Simulation summary

SnGe4Se5 (R3m)
functional: revPBE
conduction-band effective mass: 0.27 mₑ

TaS2 (R-3m)
functional: r²SCAN+rVV10
remark: doubtful: it includes the strain energy of another functional's geometry
ΔE relative to 2H: 20.98 meV/atom

Ba3In2O3Se3 (Imm2)
functional: GGA-PBEsol
volume: 24.8 Å3/atom

CdZnS2 (P-4m2)
functional: PBE0
calculated band gap E_g: 3.34 eV

NbV2In (Ama2), +0.75% biaxial strain in the (001) plane
functional: PET-OMat-S (machine-learned potential)
energy relative to the unstrained structure: 0.988 meV/atom
average in-plane stress (tensile positive): 1.244 GPa

NbWTe4 (P-6m2), +2% uniaxial strain along [1-100]
functional: rev-vdW-DF2
density of states within about 0.2 eV of the Fermi energy: 0.571 states/eV per atom
energy relative to the unstrained structure: 3.052 meV/atom
axial stress under uniaxial loading (tensile positive): 1.983 GPa

Mn3IrP (P-4m2)
functional: GGA-PBE
density of states within about 0.4 eV of the Fermi energy: 0.947 states/eV per atom
maximum site-projected spin moment: 3.024 μB

PbCuO2 (P4/nmm)
functional: LAK
density of states within about 0.2 eV of the Fermi energy: 0.243 states/eV per atom

ZrTi3N4 (Cmmm), +1.6% biaxial strain in the (001) plane, other dimensions held
functional: GGA-PBE
density of states within about 0.2 eV of the Fermi energy: 0.450 states/eV per atom
energy relative to the unstrained structure: 9.877 meV/atom
average in-plane stress (tensile positive): 9.466 GPa

ScInSi2O7 (C2)
functional: LDA
directional harmonic mean hole mass ⟨1/m_h*⟩⁻¹: 2.250 mₑ

SrCaSn2O6 (P4/mmm)
functional: SevenNet-l3i5 (machine-learned potential)
volume: 13.7 Å3/atom

GaAlP2 (R3m), +3% uniaxial strain along [1-100], other dimensions held
functional: GLLB-SC
remark: doubtful
conduction-band effective mass: 0.16 mₑ

SiGe (C2/c)
functional: PET-MAD-S 1.6 (machine-learned potential)
formation energy per atom: 0.00 eV atom⁻¹

Ga2AlP2Sb (P3m1), on the lattice of Ga2AlAs2Sb
functional: GGA-PBEsol
average nearest-neighbor distance: 2.459 Å
mean bond length between the P site and its 4 nearest neighbours: 2.472 Å

Sn3Sb2 (Pn-3m)
functional: PET-OMat-S (machine-learned potential)
formation energy per atom: 0.19 eV atom⁻¹

BaHfMoO6 (F-43m)
functional: GGA-PBEsol
volume: 14.2 Å3/atom